## CaCu5-type Cu5Gd
r²SCAN results
remark: metallic, and in good metals electrons carry most of the heat
bulk over shear modulus: 2.69
longitudinal sound speed: 4.50 km/s
transverse sound speed: 2.24 km/s
mean sound speed: 2.52 km/s
Debye temperature: 306 K
minimum lattice thermal conductivity: 0.83 W/(m K)

## Sn3IrCo2Sc3 (P-62m, hexagonal)
r²SCAN results
remark: metallic, and in good metals electrons carry most of the heat
bulk over shear modulus: 2.02
longitudinal sound speed: 4.75 km/s
transverse sound speed: 2.59 km/s
mean sound speed: 2.89 km/s
Debye temperature: 326 K
minimum lattice thermal conductivity: 0.79 W/(m K)

## SnInSb (P6_3mc, hexagonal)
r2SCAN+rVV10 results
remark: metallic, and in good metals electrons carry most of the heat
bulk over shear modulus: 1.75
longitudinal sound speed: 3.23 km/s
transverse sound speed: 1.84 km/s
mean sound speed: 2.04 km/s
Debye temperature: 198 K
minimum lattice thermal conductivity: 0.41 W/(m K)

## RhCuSiS4 (Imma, orthorhombic)
r²SCAN results
bulk over shear modulus: 1.78
longitudinal sound speed: 6.58 km/s
transverse sound speed: 3.73 km/s
mean sound speed: 4.15 km/s
Debye temperature: 485 K
minimum lattice thermal conductivity: 1.2 W/(m K)